compound	space group	method	remark	energy of formation [eV per atom]
Sc2SbTe	P4/mmm, no. 123	DFT-r2SCAN	-	-1.2
In3Al3PAs5	P3m1	DFT-HSE06	doubtful: it includes the strain energy of another functional's geometry	-0.5
CrW3Si2C6	P3m1, no. 156	DFT-PBEsol	-	0.4
Mg4BeSSe4	R3m, no. 160	DFT-r2SCAN	-	-1.3
AgScBaTeSe2	Cmc21, no. 36	DFT-PBEsol	-	-1.4
Al3GaN2As2	Cmm2, no. 35	DFT-r2SCAN	-	-0.6
Lu2WO6	I-42m	DFT-PBEsol	-	-3.0
In2Zn4YLaMg2	C222, no. 21	DFT-PBEsol	-	-0.3